Calculated properties

LDA run on CoNiCl6 in P-31m, No. 162, uniaxially strained by +3% along [0001], zero transverse strain finished: spin polarization near the Fermi level = 86.99 %, maximum spin magnetic moment on a single atom = 0.739 Bohr magnetons
PBEsol run on YZr2Co3 in P4/mmm, No. 123 finished: spin polarization near the Fermi level = -6.53 %
PBEsol run on Co2Ni3 in I4/mmm, No. 139 finished: spin polarization near the Fermi level = -70.59 %, magnetocrystalline anisotropy energy (MAE, easy axis positive) = 0.036 meV per atom, magnetocrystalline anisotropy constant K (K > 0 for an easy axis) = 0.557 MJ/m³, orbital magnetic moment of the most magnetic element = 0.075 Bohr magnetons [observed: Co0.4Ni0.6 (alloy, Fm-3m): magnetic anisotropy constant -0.0074 MJ/m³ (293 K, K1; composition in %)]
HSE06 run on HfFePd6 in P4/mmm, No. 123, cell parameters taken from HfTiPd6 finished: spin polarization near the Fermi level = -6.00 %, maximum spin magnetic moment on a single atom = 3.921 Bohr magnetons
PBEsol run on HfZrTi2Mn2Ru2 in P-4m2, No. 115 (remark: doubtful) finished: spin polarization near the Fermi level = -30.14 %
r²SCAN+rVV10 run on Ti4S3SeTe4 in P3m1, No. 156, cell parameters taken from Mo4S3SeTe4 finished: spin polarization near the Fermi level = 18.90 %, maximum spin magnetic moment on a single atom = 0.673 Bohr magnetons
rev-vdW-DF2 run on RbCuScF6 in P312, No. 149, cell parameters taken from RbCuAlF6 finished: spin polarization near the Fermi level = -100 %, maximum spin magnetic moment on a single atom = 0.735 Bohr magnetons
r²SCAN run on K2NiF4-type La2NiO4, [100], [001] shear strain component = +5.4% (remark: not the ground state; doubtful) finished: spin polarization near the Fermi level = 35.97 %